Calculated properties

compound	case	method	remark	result
amorphous In-Ga mixed oxide with a molar In-to-Ga ratio of 1:5	O atom (bonded to 3 Ga; 3.06 Å from the defect) (the higher in shift of 2 such) at an O vacancy (charge 0; the missing O was bonded to 1 In and 2 Ga; nearest metals In at 1.8 Å, Ga at 1.8 Å, Ga at 3.0 Å, Ga at 3.1 Å and Ga at 3.5 Å)	r2SCAN	not checked against measurements; a learned potential made the glass; with the core hole its sign may differ	initial-state ΔBE(O 1s) vs. the O mean in the defect-free film 0.43 eV; initial-state contribution to the O 1s binding energy shift, referenced to the same atom with no defect present -0.09 eV
β-Si₃N₄(0001) with 6.0 NH₂ and 6.0 NH per nm², after adding 0.7 HF per nm²	recoil ejection of SiF(NH2) from the surface, SiF(NH₂) launched outward along the surface normal with 13.35 eV, all its atoms at one velocity, 2 Si-N surface bonds, Si 1.57 Å below the highest atom, 1.50 nm² cell at 0 K, single run, the outgoing fragment being the kicked atoms with any ligands still hanging on, minus any that broke away	r²SCAN molecular dynamics	may be off, as the trajectory didn't conserve energy well	sum of the atomic-sphere magnetic moments of the departing fragment at 184.28 fs 0.00 Bohr magnetons; sum of the atomic-sphere magnetic moments of the departing fragment at 237.38 fs 0.00 Bohr magnetons
θ-CuAl₂ (112)[1-10] symmetric tilt grain boundary with Zn replacing Al	solute coverage of 1.21 nm⁻²	PBEsol + Landauer transport	the same calculation in r2SCAN missed its lab check on pure metals' clean boundaries; may include another fault beside the boundary; a lower structure may exist; may not be converged	additional specific resistance due to the solute -0.011 fΩ m²; area-specific resistance 0.505 fΩ m²; 1 − T̄ (T̄ = mean electron transmission probability) 34.2 %; Landauer G/A 0.6767 ×10¹⁵ S/m²
adsorbate-free InAs(001)-β2(2×4)	reaction Ga(CH3)3(g) → Ga(CH3)2* + CH3* (dissociative adsorption) at the two atoms of one dimer (bare As and bare As), one of the top dimers, in-plane cell area 2.96 nm²	HSE06-D3(BJ)//r²SCAN+rVV10	not checked against measurements	adsorption energy before reaction (negative if bound) -0.84 eV; reaction energy ΔE, separated reactants → product -1.52 eV